First-principles data

We ran r2SCAN+rVV10 on LiV2F7 in No. 15 (remark: the magnetic order is undecided) and found that its magnetic moment per atom is 0.00 μ_B/atom. When Zr5AgPb3 in No. 193 is calculated with r2SCAN, the formation energy is -0.34 eV per atom. We ran LAK on Ca2MgP2 in No. 72 and found that its computed bandgap is 2.03 eV. When Ti4N5 in No. 87 is calculated with derived from r2SCAN and from the RPA on formation and cohesion (on PBEsol's orbitals), the ΔE_f(RPA) − ΔE_f(DFT) is 0.24 eV per atom. When indium molybdate (In2Mo3O12) in No. 146 is calculated with r2SCAN, the formation energy is -1.99 eV per atom. When RhBeAl in No. 189 is calculated with r2SCAN, the formation energy is -0.55 eV per atom. We ran PBEsol on Li3Sc2V2C in No. 166 and found that its formation energy is -0.10 eV per atom. We ran PBE on CrRe2O6 in P42/mnm and found that its largest atomic magnetic moment is 1.97 Bohr magnetons, its saturation magnetization is 0.00 T, its magnitude of the spin polarisation P at the Fermi energy is 0.0 % and its energy gain of the FM state over the most stable alternative spin configuration is -32 meV per magnetic atom. When TlAg2BS3 in Pmmn is calculated with r2SCAN, the magnetic moment per atom is 0.00 μ_B/atom. We ran PBE+U on Mn7O8 in No. 139 and found that its D_calc is 4.84 g/cc and its DOS at the Fermi level is 0.11 per eV per atom. We ran PBE0 on NaMgAlF6 in P321 and found that its computed bandgap is 10.36 eV. We ran r2SCAN+rVV10 on TlCu(SO4)(OH) in No. 11 and found that its shear modulus G is 15 GPa and its E-modulus is 41 GPa. When Hf9Re4As in P63/mmc is calculated with r2SCAN, the volume is 19.7 Å3/atom. When Sm2Zn6Ge3 in No. 189 is calculated with r2SCAN, the formation energy is -0.48 eV per atom. We ran r2SCAN+rVV10 on PtRh2Te4 in No. 166 and found that its volume is 23.2 Å3/atom. We ran r2SCAN+rVV10 on Li2Lu3P4 in No. 166 and found that its computed bandgap is 0.00 eV.